Compound; System; Functional; Remark; Nuclear quadrupole interaction constant C_Q(¹¹⁵In) [MHz]
low-density amorphous InGaZnO4 (4.75 g/cm³); "In atom (bonded to 4 O; to 5 O without the defect; 3.37 Å from the defect) at an O vacancy holding two H (charge +2; as one H on metal and a hydroxyl; the missing O was bonded to 2 In and 1 Zn; nearest metals In at 2.0 Å, Zn at 2.5 Å, Zn at 2.8 Å, Zn at 3.7 Å and Ga at 4.0 Å)"; LAK on r2SCAN geometries; "such values missed their lab check, which had only other elements; a learned potential made the glass; includes a lasting rearrangement of the glass"; -294